DFT results

- missing oxygen atom near the interface of o-Hf₀.₅Zr₀.₅O₂(100) on a-SiO₂, at a depth of 4.4 Å in amorphous SiO₂ from interface 1, 2-fold coordinated by Si: r2SCAN (remark: one site in one model; shallow levels aren't counted) favoured charge state with the Fermi level at the valence band edge of orthorhombic Hf₀.₅Zr₀.₅O₂ 2 e, equilibrium defect charge state for EF at the orthorhombic Hf₀.₅Zr₀.₅O₂ CBM 0.00 e